Simulation summary

We ran DFT-PBEsol on AsNaZn in P-6m2 and found that its V/N is 22.4 A^3/atom.

When Mg2CoZn2Cu in C2/m is calculated with optB86b-vdW, the formation energy is -0.14 eV/atom.